We ran PBEsol on Si: silicon with 1 B and 3 O added, and 1 Si removed, in charge state −1, structure 3ba37a and found that its energy from the start is -0.73 eV.
We ran DFT (r2SCAN) on HfO2: the (−111) surface of monoclinic HfO2 with 5 F and 1 H added, and 2 O removed, structure aed510 and found that its energy from the start is -0.20 eV.